Computed values

Calculations on monoclinic BaZnHgAlGe in No. 5 with PET-OMat-S (machine-learned potential) yield a ΔE_mix vs. Imm2 BaZn2AlGe and Imm2 BaHg2AlGe of -24.40 meV atom⁻¹.
Calculations on monoclinic Ba2Zn3HgAl2Ge2 in No. 5 with BLYP (remark: doubtful: it includes the strain energy of another functional's geometry) yield a ΔE_mix vs. Imm2 BaZn2AlGe and Imm2 BaHg2AlGe of -14.92 meV atom⁻¹.